Simulation summary

Q: What does r2SCAN+rVV10 give for a (010) slab of HfTiNi2 in P2_1/m, no. 11 (4.0 Å film)?
A: The workfunction is 4.3 eV.

Task: estimate the PBEsol result for Re at the Mn position (ReMn) in K2MnH6 in Fm-3m, no. 225 (1 in 4).
Answer: total magnetization of the cell 10 Bohr magnetons and maximum local spin moment 2.469 Bohr magnetons